- clean TiN(100) surface, hydridodimethylaluminium adsorbed on a full inhibitor layer of butanethiol (bound by BuSH → C4H9S* + ½ H2; 5.6 per nm²), less one molecule per cell,, 1.78 nm² surface unit cell, gas-phase pressure of 10 Pa: transition-state theory on r2SCAN+rVV10 (remark: not checked against measurements; the reference layer relaxed to a lower form; with estimated vibrations) log10 θ_eq of the intact molecule at 250 °C, neglecting reactions -4.0
- amorphous HfO2 film surface with an areal OH density of 6.7/nm², trimethylindium adsorbed on a full inhibitor layer of butanethiol (bound by BuSH + OH* → C4H9S* + H2O; 3.3 per nm²), 1.19 nm² surface unit cell, gas-phase pressure of 10 Pa: transition-state theory on r2SCAN+rVV10 (remark: not checked against measurements; one patch of a glass that a learned potential made; with estimated vibrations) log10 θ_eq of the intact molecule at 250 °C, neglecting reactions -5.7
- clean (111) facet of Cu, (1-ethyl-1,4-cyclohexadiene)(ethylbenzene)ruthenium adsorbed on a full inhibitor layer of acetylacetone (enol) (bound by Hacac → C5H7O2* + ½ H2; 2.7 per nm²), 1.48 nm² surface unit cell, gas-phase pressure of 10 Pa: transition-state theory on r2SCAN+rVV10 (remark: not checked against measurements; with estimated vibrations) log10 θ_eq of the intact molecule at 250 °C, neglecting reactions -9.3
- clean (110) facet of W, H2O adsorbed on a full inhibitor layer of butylamine (bound by BuNH2 → C4H10N* + ½ H2; 6.1 per nm²), 1.48 nm² surface unit cell, gas-phase pressure of 10 Pa: transition-state theory on optB88-vdW//r2SCAN+rVV10 (remark: r2SCAN+rVV10 missed its lab check on layers' densities and losses) log10 θ_eq of the intact molecule at 250 °C, neglecting reactions -7.7
- amorphous SiO2 film surface with an areal OH density of 4.1/nm², Mo(CO)6 adsorbed on a full inhibitor layer of (dimethylamino)dimethyl(octyl)silane (bound by SiMe2(nOct)(NMe2) + H* → SiC10H23* + C2H7N; 2.8 per nm²), 1.45 nm² surface unit cell, gas-phase pressure of 10 Pa: transition-state theory on rev-vdW-DF2//r2SCAN+rVV10 (remark: not checked against measurements; one patch of a glass that a learned potential made; the slab has a lower form; with estimated vibrations) log10 θ_eq of the intact molecule at 250 °C, neglecting reactions -7.0
- hydroxylated wurtzite ZnO(0001), with 5.6 bridging OH per nm², MoO2Cl2 adsorbed on a full inhibitor layer of (dimethylamino)trimethylsilane (bound by SiMe3(NMe2) + H* → SiC3H9* + C2H7N; 2.8 per nm²), 1.44 nm² cell, gas at 10 Pa: transition-state theory on HSE06-D3(BJ)//r2SCAN+rVV10 (remark: not checked against measurements; the polar slab has an unscreened field; with estimated vibrations) log10 θ_eq of the intact molecule at 400 °C, neglecting reactions -10.6
- β-Si3N4(0001) with a mixed termination of Si-H at 6.0 nm⁻² and NH at 6.0 nm⁻², bis(cyclopentadienyl)ruthenium adsorbed, 1.50 nm² surface unit cell, gas-phase pressure of 10 Pa: transition-state theory on rev-vdW-DF2//r2SCAN+rVV10 (remark: not checked against measurements) log10 θ_eq of the intact molecule at 250 °C, neglecting reactions -8.3
- amorphous MoO3 with 4.1 OH per nm² (a model of molybdenum's native oxide), bis(ethylbenzene)molybdenum adsorbed, 1.46 nm² cell, gas at 10 Pa: transition-state theory on optB88-vdW//r2SCAN+rVV10 (remark: not checked against measurements; one patch of a glass that a learned potential made) log10 θ_eq of the intact molecule at 250 °C, neglecting reactions 0.0
- bare Ru(0001), tricarbonyl(trimethylenemethane)ruthenium adsorbed on a full inhibitor layer of (dimethylamino)dimethyl(octyl)silane (bound by SiMe2(nOct)(NMe2) → SiC12H28N* + ½ H2; 1.9 per nm²), 1.57 nm² cell, gas at 10 Pa: transition-state theory on rev-vdW-DF2//r2SCAN+rVV10 (remark: not checked against measurements; it binds more strongly between the inhibitors; with estimated vibrations) log10 θ_eq of the intact molecule at 250 °C, neglecting reactions -6.5
- amorphous Al2O3 film surface with an areal OH density of 7.2/nm², MoCl5 adsorbed on a full inhibitor layer of benzoic acid (bound by PhCOOH + OH* → C7H5O2* + H2O; 4.5 per nm²), less one molecule per cell,, 1.11 nm² surface unit cell, gas-phase pressure of 10 Pa: transition-state theory on rev-vdW-DF2//r2SCAN+rVV10 (remark: not checked against measurements; one patch of a glass that a learned potential made; the slab has a lower form; with estimated vibrations) log10 θ_eq of the intact molecule at 400 °C, neglecting reactions -8.3
- clean (111) facet of Ir, MoO2Cl2 adsorbed on a full inhibitor layer of butanethiol (bound by BuSH → C4H9S* + ½ H2; 5.7 per nm²), less one molecule per cell,, 1.59 nm² surface unit cell, gas-phase pressure of 10 Pa: transition-state theory on rev-vdW-DF2//r2SCAN+rVV10 (remark: not checked against measurements; the adsorbed precursor is ionized, so this holds only at about one per cell; with estimated vibrations) log10 θ_eq of the intact molecule at 400 °C, neglecting reactions -7.3
- amorphous WO3 with 4.1 OH per nm² (a model of tungsten's native oxide), tetrakis(dimethylamido)hafnium adsorbed on a full inhibitor layer of 3-hexyne (bound by hexyne + H* → C6H11*; 2.7 per nm²), less one molecule per cell,, 1.46 nm² cell, gas at 10 Pa: transition-state theory on optB88-vdW//r2SCAN+rVV10 (remark: not checked against measurements; one patch of a glass that a learned potential made; with estimated vibrations) log10 θ_eq of the intact molecule at 250 °C, neglecting reactions -3.7
- Si(110) slab with one H adsorbed on each Si atom of the top layer, Ge2H6 adsorbed, 1.25 nm² surface unit cell, gas-phase pressure of 10 Pa: transition-state theory on HSE06-D3(BJ)//r2SCAN+rVV10 (remark: not checked against measurements) log10 θ_eq of the intact molecule at 250 °C, neglecting reactions -8.5
- clean CoSi2(111) terminated by a Si-Co-Si trilayer, MoCl5 adsorbed on a full inhibitor layer of aniline (bound by aniline → C6H6N* + H*; 3.6 per nm²), 1.10 nm² surface unit cell, gas-phase pressure of 10 Pa: transition-state theory on rev-vdW-DF2//r2SCAN+rVV10 (remark: not checked against measurements; the adsorbed precursor is ionized, so this holds only at about one per cell; with estimated vibrations) log10 θ_eq of the intact molecule at 400 °C, neglecting reactions -6.5
- clean (0001) facet of Co, bis(ethylcyclopentadienyl)ruthenium adsorbed on a full inhibitor layer of bis(dimethylamino)dimethylsilane (bound by SiMe2(NMe2)2 → SiC6H17N2* + ½ H2; 0.7 per nm²), 1.47 nm² surface unit cell, gas-phase pressure of 10 Pa: transition-state theory on r2SCAN+rVV10 (remark: not checked against measurements; with estimated vibrations) log10 θ_eq of the intact molecule at 250 °C, neglecting reactions -4.9
- rutile SnO2(110) terminated by 4.7 terminal and 4.7 bridging OH groups per nm², HfCl4 adsorbed on a full inhibitor layer of (dimethylamino)trimethylsilane (bound by SiMe3(NMe2) + H* → SiC3H9* + C2H7N; 2.3 per nm²), less one molecule per cell,, 1.29 nm² surface unit cell, gas-phase pressure of 10 Pa: transition-state theory on rev-vdW-DF2//r2SCAN+rVV10 (remark: not checked against measurements; sensitive to the slab's thickness; with estimated vibrations) log10 θ_eq of the intact molecule at 250 °C, neglecting reactions -0.5
- clean (111) facet of Pt, HfCl4 adsorbed on a full inhibitor layer of butanal (bound by butanal → C4H7O* + ½ H2; 5.4 per nm²), less one molecule per cell,, 1.67 nm² surface unit cell, gas-phase pressure of 10 Pa: transition-state theory on optB88-vdW//r2SCAN+rVV10 (remark: not checked against measurements; the reference layer relaxed to a lower form; with estimated vibrations) log10 θ_eq of the intact molecule at 250 °C, neglecting reactions -3.7
- disordered RuO2 adlayer on Ru(0001) with surface OH coverage of 3.8 per nm² (model of native RuOx on Ru), HfCl4 adsorbed on a full inhibitor layer of butanethiol (bound by BuSH + OH* → C4H9S* + H2O; 3.8 per nm²), less one molecule per cell,, 1.57 nm² surface unit cell, gas-phase pressure of 10 Pa: transition-state theory on r2SCAN+rVV10 (remark: not checked against measurements; its electronic state is in doubt; one patch of a glass that a learned potential made; the reference layer relaxed to a lower form; with estimated vibrations) log10 θ_eq of the intact molecule at 250 °C, neglecting reactions 0.0
- clean (110) facet of Mo, MoO2Cl2 adsorbed on a full inhibitor layer of iodoethane (bound by EtI → C2H5* + I*; 2.6 per nm²), 1.54 nm² surface unit cell, gas-phase pressure of 10 Pa: transition-state theory on rev-vdW-DF2//r2SCAN+rVV10 (remark: not checked against measurements; the inhibitors move aside, over an unknown barrier; with estimated vibrations) log10 θ_eq of the intact molecule at 400 °C, neglecting reactions 0.0
- bare NiSi(010) slab cut from the Pnma cell with b as its shortest edge, MoCl5 adsorbed on a full inhibitor layer of butanethiol (bound by BuSH → C4H9S* + H*; 4.4 per nm²), 1.13 nm² surface unit cell, gas-phase pressure of 10 Pa: transition-state theory on optB88-vdW//r2SCAN+rVV10 (remark: not checked against measurements; each molecule is taken to wait as the bound ion; the adsorbed precursor is ionized, so this holds only at about one per cell; the slab has a lower form; with estimated vibrations) log10 θ_eq of the intact molecule at 400 °C, neglecting reactions -1.8
- bare cubic TaN(100), distorted, MoCl5 adsorbed on a full inhibitor layer of pyridine (bound by pyridine → C5H4N* + ½ H2; 5.2 per nm²), 1.54 nm² surface unit cell, gas-phase pressure of 10 Pa: transition-state theory on rev-vdW-DF2//r2SCAN+rVV10 (remark: not checked against measurements; each molecule is taken to wait as the bound ion; the adsorbed precursor is ionized, so this holds only at about one per cell; the ideal slab's distortion is peculiar to this cell; the reference layer relaxed to a lower form; with estimated vibrations) log10 θ_eq of the intact molecule at 400 °C, neglecting reactions 0.0
- AlN(0001), with NH2 on three in four of the top Al atoms and NH3 on the rest, carrying the product of N-H* + Ru(acac)2(CO)2 → N-Ru(acac)(CO)2* + Hacac, H2 adsorbed, 1.00 nm² cell, gas at 10 Pa: transition-state theory on HSE06-D3(BJ)//r2SCAN+rVV10 (remark: not checked against measurements; the polar slab has an unscreened field; the precursor's own reaction is doubtful) log10 θ_eq of the intact molecule at 250 °C, neglecting reactions -7.9
- GaN(0001) with 75% of the surface Ga atoms bearing OH and 25% bearing H2O, Mo(CO)6 adsorbed, 1.05 nm² surface unit cell, gas-phase pressure of 10 Pa: transition-state theory on r2SCAN+rVV10 (remark: not checked against measurements; the polar slab has an unscreened field; the slab has a lower form) log10 θ_eq of the intact molecule at 250 °C, neglecting reactions -9.3